Computed values

compound  space group  functional  Si–Si distance to the 4 nearest Si neighbors [Å]  Si–Si stretching force constant for the 4 nearest Si neighbors [eV/Å²]
diamond cubic Si  Fd-3m  PBEsol  2.35  7.7